DFT results

compound; symmetry; method; direct optical absorption onset E_onset at 1 μm⁻¹ [eV]; computed energy difference ΔE (absorption onset minus band gap) [eV]; direct optical absorption onset E_onset at 10 μm⁻¹ [eV]; linear absorption coefficient (direct transitions, 589 nm) [per μm]; theoretical maximum power conversion efficiency of a 0.5 μm thick solar cell from direct absorption [%]
LiGdCr2O8; I-4m2; r2SCAN shifted to the HSE06 gap; 3.67; 0.22; 4.12; 0.00; 0.7